Formula; Space group; Case; Theory; Remark; Result
SiO2/Si3N4 interface; -; "N atom (bonded to 3 Si at 1.69 to 1.75 Å; 2.7 Å from the defect's centre; 6.5 Å into the amorphous Si3N4 from the interface) at an N vacancy (charge -2; spin moment 1 μB; 4.6 Å into the amorphous Si3N4 from the interface) in a stack"; r²SCAN ΔSCF on HSE06 geometries; "atoms' shifts narrowly missed their lab check; one small model of the interface; the mean of any spin-split line; atoms move off their sites"; N 1s chemical shift from the average binding energy in the bulk-like region of the amorphous Si3N4 in the absence of the defect -1.95 eV
O-precovered Ru(0001) (0.25 ML, hcp sites, 2×2); -; "N atom (bonded to 2 H and C, and to Ru of the surface; donating 2 H bonds to O) of intact adsorbed tBuNH2, coverage 0.99 per nm²"; RPBE ΔSCF on r²SCAN+rVV10 geometries; not checked against measurements; core-level N 1s binding-energy shift (relative to N bonded to 2 H and C in gaseous tBuNH2, after adding the adsorbate-free surface's work function) -0.20 eV
Si3N4 on (1-100)-oriented GaN; -; "N atom (bonded to 4 Ga at 1.94 to 1.96 Å; 6.3 Å into the GaN from the interface) in a stack"; HSE06 ΔSCF; "atoms' shifts narrowly missed their lab check; one small model of the interface"; N 1s BE shift (reference: mean peak position inside the GaN) 0.00 eV
(101) surface of α-cristobalite SiO2 with a single-silanol density of 4.9 nm⁻²; -; "N atom (in C6H18N3O3Sn; bonded to 2 C and Sn; accepting an H bond from O; one of 3 alike) of the adsorbed product of the step O-Sn(NMe2)3* + O3 → O-Sn(NMe2)2(NMeCH2-OOOH)* (earlier: Sn(NMe2)4 binds at O-H and loses NMe2 as HNMe2), coverage 0.61 per nm²"; r²SCAN ΔSCF on r²SCAN+rVV10 geometries; "not checked against measurements; the product may have lower forms"; "ΔEB(N 1s) vs. gas-phase Sn[N(CH3)2]4 (N bonded to 2 C and Sn) 1.16 eV; initial-state N 1s CLS (ref.: N bonded to 2 C and Sn in gas-phase Sn(NMe2)4) 1.71 eV; final-state (screening) part of the N 1s shift (relative to N bonded to 2 C and Sn in gaseous Sn(NMe2)4) -0.55 eV"
diamond cubic silicon; -; complex formed by a substitutional N impurity and a substitutional Se impurity, charge +1, atom: N with 3 Si at 1.83 to 1.84 Å, part of the defect; r²SCAN ΔSCF; "such values missed their lab check; one k-point can split like atoms by about 0.3 eV"; "N 1s binding energy minus that of nitrogen substituting for silicon in charge state -1 0.78 eV; initial-state contribution to the N 1s core-level shift relative to substitutional N on the Si site in charge state -1 0.63 eV; N 1s XPS shift due to final-state effects (referenced to nitrogen substituting for silicon in the -1 charge state) 0.15 eV"
β-Si3N4(0001) (6.0 NH2/nm², 6.0 NH/nm²); -; "N atom (in C10H24MoN3; bonded to 2 C and Mo) of the adsorbed product of the step N-H* + Mo(NtBu)2(NMe2)2 → N-Mo(NtBu)2(NMe2)* + HNMe2, coverage 0.67 per nm²"; HSE06 ΔSCF on r²SCAN+rVV10 geometries; "not checked against measurements; the product may have lower forms"; core-level N 1s binding-energy shift (relative to N bonded to 2 C and Mo in gaseous Mo(NtBu)2(NMe2)2) -0.77 eV
pristine α-Al2O3(0001); -; "N atom (in C9H24HfN3; bonded to 2 C and Hf) of the adsorbed product of the step Hf(NEtMe)4 → Hf(NEtMe)3* + NEtMe*, coverage 0.73 per nm²"; r²SCAN ΔSCF on r²SCAN+rVV10 geometries; "not checked against measurements; the product may have lower forms"; "XPS chemical shift of N 1s referenced to N bonded to 2 C and one Hf in TEMAHf vapor -0.14 eV; N 1s BE shift due to initial-state effects, relative to N coordinated by 2 C and Hf in gas-phase TEMAH 0.65 eV; final-state contribution to the N 1s core-level shift relative to N bonded to 2 C and Hf in gas-phase Hf(NEtMe)4 -0.79 eV"
fully strained Al0.25Ga0.75N on (0001) GaN; -; "N atom (bonded to 1 Al at 1.90 Å and 3 Ga at 1.92 to 1.99 Å; 2.3 Å from the defect's centre; 6.2 Å into the Al0.25Ga0.75N from the interface at the Ga face (0001) of GaN) at interstitial H (charge -1; 4.8 Å into the Al0.25Ga0.75N from the interface at the Ga face (0001) of GaN) in a stack"; HSE06 ΔSCF; "atoms' shifts narrowly missed their lab check; one small model of the interface; the alloy is an ordered stand-in"; N 1s chemical shift relative to the same atom in the absence of the defect -0.58 eV
Si3N4/Al0.25Ga0.75N structure with polar interfaces; -; "N atom (bonded to 2 Al at 1.89 to 1.92 Å and 2 Ga at 1.94 to 1.96 Å; 1.9 Å from the defect's centre; 1.3 Å into the Al0.25Ga0.75N from the interface at the metal face (0001) of Al0.25Ga0.75N) at an Al dangling bond (backed by three N) (charge 0; spin moment 1 μB; 0.7 Å into the Al0.25Ga0.75N from the interface at the metal face (0001) of Al0.25Ga0.75N) in a stack"; HSE06 ΔSCF; "atoms' shifts narrowly missed their lab check; one small model of the interface; the mean of any spin-split line"; ΔEB(N 1s) with respect to the mean EB inside the Al0.25Ga0.75N without the defect -0.18 eV
wurtzite AlN; P63mc; Si on Al's site, charge +1, atom: N with 1 Si at 1.78 Å and 3 Al at 1.94 to 1.95 Å, 1.8 Å from the defect; PBEsol ΔSCF on r²SCAN geometries; such values missed their lab check; N 1s BE shift vs. pristine crystal 1.19 eV
clean Cu(111) surface; -; "N atom (in FN; bonded to F, and to 3 Cu of the surface) of reacted NF3 (split into FN (on Cu) and 2 × F (on Cu)), coverage 1.14 per nm²"; r²SCAN ΔSCF on r²SCAN+rVV10 geometries; "not checked against measurements; other products may be lower"; "ΔEB(N 1s) relative to N bound to 3 F in NF3(g), with the adsorbate-free work function φ added to the Fermi-referenced EB -11.46 eV; nitrogen 1s chemical shift (initial-state part, relative to nitrogen bonded to 3 F in NF3 vapour, after adding the work function of the surface without adsorbates) -5.54 eV; core-hole relaxation component of the nitrogen 1s binding energy shift relative to N bonded to 3 F in an isolated NF3 molecule, vacuum-aligned by adding the work function of the adsorbate-free slab -5.92 eV"
monoclinic HfO2; P21/c; Si on Hf's site next to interstitial N, charge +1, atom: N with 2 O at 1.42 to 1.49 Å, 1 Si at 1.80 Å and 2 Hf at 2.79 to 2.93 Å, part of the defect; HSE06 ΔSCF on r²SCAN geometries; such values missed their lab check; N 1s binding energy minus that of nitrogen substituting for oxygen in charge state -1 6.22 eV
Al2O3 on (0001)-oriented GaN; -; "N atom (bonded to 3 Ga at 1.93 to 1.97 Å and 1 Al at 1.98 Å; 3.5 Å from the defect's centre; 0.8 Å into the GaN from the interface at the N face (000-1) of GaN) at interstitial H (charge +1; 2.3 Å into the GaN from the interface at the N face (000-1) of GaN) in a stack"; HSE06 ΔSCF; "atoms' shifts narrowly missed their lab check; one small model of the interface; the glass has partly ordered"; N 1s chemical shift relative to the same atom in the absence of the defect 0.42 eV
cubic BN (boron nitride); F-43m; complex formed by a Si dopant on a B site and a N monovacancy, charge -2, atom: N with 3 B at 1.52 to 1.53 Å and 1 Si at 2.04 Å, 2.0 Å from the defect; PBEsol ΔSCF on r²SCAN geometries; such values missed their lab check; N 1s BE shift vs. pristine crystal -2.36 eV
bare CoSi2(111) slab whose topmost trilayer is Si–Co–Si; -; "N atom (bonded to 2 C and Si, and to Si of the surface; one of 2 alike) of intact adsorbed SiH(NMe2)3, coverage 0.91 per nm²"; PBEsol ΔSCF on r²SCAN+rVV10 geometries; "not checked against measurements; at best metastable, as a reacted form is lower; the hole is probably overscreened in this small cell"; chemical shift ΔEb of the N 1s core level, vacuum-referenced by adding the adsorbate-free surface's work function, relative to N bound to 2 C and Si in an isolated HSi(NMe2)3 molecule 1.54 eV
diamond-cubic germanium; -; complex formed by a substitutional N impurity and a substitutional S impurity, at the measured lattice, charge +1, atom: N with 3 Ge at 1.94 to 1.95 Å, part of the defect; HSE06 ΔSCF on r²SCAN geometries; "such values missed their lab check; one k-point can split like atoms by about 0.3 eV"; N 1s binding energy minus that of nitrogen substituting for germanium in charge state -1 0.57 eV